DFT results

CsHf12B16Bi7 (space group P3m1) was studied in r2SCAN, for its lowest face, where its surface energy equals 0.14 J/m².
monoclinic F1 N5 Sc6 (space group No. 12) was studied in r2SCAN, for its lowest face, where its surface energy equals 1.41 J/m² and its WF equals 1.67 eV.